Calculations on the protonolysis reaction In(CH3)2(NH2)(g) + NH3(g) → In(CH3)(NH2)2(g) + CH4(g) with ωB97X-D3(BJ) yield an In-N distance (new bond, first product) of 2.02 Å, a Mayer bond order (MBO) of the newly formed In–N bond in the first product of 1.04, a charge on In in the first product from Hirshfeld population analysis of 0.65 e, a r_H–C (new bond in product 2) of 1.10 Å and a Mayer bond order of the new H-C bond in the second product of 1.00.